compound	symmetry	case	theory	remark	result
AgAuTiMg	F4̄3m	-	rVV10	-	enthalpy of formation -0.28 eV per atom
TiGaB	P-6m2	-1% biaxial strain in the (0001) plane	OFR2	-	volume 11.9 Å3/atom
Mg₇CaO₈	P3m1	-	r2SCAN	-	computed electronic band gap 4.06 eV
SnPtSr	P4/nmm	-	r2SCAN+SOC	-	enthalpy of formation -0.77 eV per atom
In₂Sb₂S₃Te₃	R3̄m	at the lattice parameters of Bi₂Sb₂S₃Te₃	r2SCAN+D3(BJ)	-	lowest Γ-point phonon frequency excluding acoustic modes (imaginary reported as negative) -118.9 cm^-1
Mg4SnSe2Te3	R3m	-2% biaxial strain in the (0001) plane	HSE06	-	computed direct gap E_g,dir 1.708 eV
Y₆C₃Se₂S	C2/m	pressure: 4.5 GPa	vdW-DF3-opt1	-	electronic density of states near the Fermi level (within about 0.4 eV) 0.152 states/eV per atom
AlRuMo₆	Pm3̄	-	r2SCAN	-	volume 15.2 Å3/atom
K3InCl6	R-3	-	BLYP	-	computed electronic band gap 3.27 eV
GaInP₂	Cmmm	pressure: 6 GPa	GFN1-xTB (tight binding)	-	volume 23.6 Å3/atom
GaAg₃Ba	I4mm	-	MS1	-	computed electronic band gap 0.00 eV
InGeTe₂	R3̄m	-	optB86b-vdW	-	enthalpy of formation -0.20 eV per atom
Cu₂MgGeSe₄	I4̄2m	uniaxial [001] strain of -3%	r2SCAN	-	mean strain normal to the load axis 1.133 %
RbNa2P	R-3m	-	r2SCAN	-	hole effective mass (harmonic mean over directions) 0.401 m₀
ε-InSe	P-6m2	-	vdW-DF3-opt2	-	lowest Γ-point phonon frequency excluding acoustic modes (imaginary reported as negative) 18.77 cm^-1
ZnMgSe₂	P4̄m2	(001) biaxial strain, ε = +0.75%	r2SCAN	-	a-axis lattice constant 4.125 Å; c lattice constant 5.775 Å; crystal density 4.185 g/cm³; mean nearest-neighbour (NN) spacing 2.498 Å; minimum distance from Mg to its nearest neighbors 2.558 Å; first-shell Mg bond distance (max.) 2.558 Å
MgCdO2	C2/c	-	PBEsol	without LO-TO splitting	top zone-centre optical mode 551 cm^-1
Zn₂AuHf	Fm3̄m	-	SCAN+rVV10	-	computed electronic band gap 0.00 eV
Ru₂Al₃	P3̄m1	-	HSE06	-	computed electronic band gap 0.00 eV
vanadium dioxide	P6₃/mmc	-	rVV10	-	lowest Γ-point phonon frequency excluding acoustic modes (imaginary reported as negative) 31.77 cm^-1
Al₆BAs₇	R3m	-	LDA	doubtful: it includes the strain energy of another functional's geometry	enthalpy of formation -0.33 eV per atom
SrMg2InZn	I4mm	-	LDA	-	volume 24.3 Å3/atom
BiSnCu	P6₃mc	-	optB88-vdW	without LO-TO splitting	top zone-centre optical mode 156 cm^-1
Ti2NP	R3m	on the lattice of Ti2NAs	HSE12	-	electronic density of states near the Fermi level (within about 0.2 eV) 0.098 states/eV per atom